{"compound": "tetragonal Ag2HgSnTe4", "space_group": "No. 121", "method": "DFT-PBEsol", "energy of formation [eV/atom]": -0.10}
{"compound": "monoclinic ordered SbSe1.5S0.5", "space_group": "No. 8", "method": "r2SCAN+rVV10", "remark": "doubtful: it includes the strain energy of another functional's geometry", "energy of formation [eV/atom]": -0.26}